DFT results

| Compound | Symmetry | Case | Theory | Result | lab value |
|---|---|---|---|---|---|
| NbS₂Cl₂ | C2/m | r2SCAN+rVV10 optimized structure | evGW0 | theoretical E_gap 3.03 eV | band gap = 1.89 eV (single crystal, 298 K, indirect, optical absorption) |
| wolframite-type MnMoO₄ | - | - | r²SCAN+rVV10 | theoretical minimum direct band gap 1.20 eV | - |